Calculated properties

- tetragonal MgLa2Rh4Si3 (P-4m2), neutral rhodium on the silicon site (Rh_Si) (5-fold site), calculated in a cell of 30 atoms: PBEsol DOS near EF (about ±0.4 eV) 0.553 states/eV per atom
- hexagonal La2PtPdP2 (P-6m2), neutral hydrogen in an interstitial position (H_i), calculated in a cell of 24 atoms: PBEsol DOS near EF (about ±0.4 eV) 0.321 states/eV per atom